First-principles data

Compound  System  Theory  Remark  E_seg relative to the most stable site in bulk Mo (negative if bound) [eV]
interstitial C atom at the 48.9° asymmetric Σ51 grain boundary (1 -4 0)/(-10 -2 7) of bcc Mo  number 117 of 123 candidate sites, most stable first, ranked by a machine-learned force field, solute areal density 0.81 nm⁻²  RPBE  not checked against measurements  -0.07